Calculated properties

Crystal, System, Theory, Remark, "Normalized line resistance vs. a Cu line with a 1 nm liner, 10 nm wide trench", "Normalized line resistance vs. a Cu line with a 1 nm liner, 20 nm wide trench", "Normalized line resistance vs. a Cu line with a 1 nm liner, 50 nm wide trench"
a polycrystalline hcp Ru interconnect line with a 1 nm nonconducting liner, "trench twice as deep as wide, 295 K, diffuse walls, grains as long as the conductor is wide", r²SCAN + a Boltzmann-Landauer line model, not checked against measurements; some of the line model's inputs missed their lab checks; the comparison may favor copper; the functionals differ widely on the bulk resistivity; the grain boundaries' resistance may not be converged, 2.05, 2.35, 2.89
a polycrystalline fcc Ag interconnect line with no liner, "trench twice as deep as wide, 295 K, diffuse walls, grains as long as the conductor is wide", r²SCAN + a Boltzmann-Landauer line model, not checked against measurements; some of the line model's inputs missed their lab checks; the comparison may favor copper; the grain boundaries' resistance may not be converged; the grain boundaries' resistance may depend on the cell, 0.765, 0.949, 1.04